* BaLa3Cr3TiO12 [Pmmm]: HSE06 theoretical band gap Eg 3.4 eV
* K2TiAt6 [Fm-3m]: r2SCAN+rVV10 theoretical band gap Eg 0.7 eV
* Pb6Sb2O13 [Imm2]: HSE06 theoretical band gap Eg 2.2 eV
* NiV2Te6 [C2/m]: r2SCAN+rVV10 theoretical band gap Eg 0.0 eV
* KGaP2S7 [C2]: HSE06 theoretical band gap Eg 3.1 eV
* Cs3MnCl6 [I4/mmm]: HSE06 theoretical band gap Eg 2.5 eV
* C4H5BrN2S [Pca21]: HSE06 theoretical band gap Eg 3.1 eV
* CsAgBiCl6 [C2]: HSE06 theoretical band gap Eg 1.6 eV
* LaPdO3 [R-3c]: HSE06 theoretical band gap Eg 0.0 eV
* ZnSb2O4 [P42/mbc]: GW (G0W0 from r2SCAN) theoretical band gap Eg 4.4 eV
* breyite (CaSiO3) [P-1]: HSE06 theoretical band gap Eg 6.6 eV
* InS [I4/mmm]: HSE06 theoretical band gap Eg 0.6 eV; vs expt.: InS (orthorhombic, Pnnm): band gap 2.07 eV (4.2 K)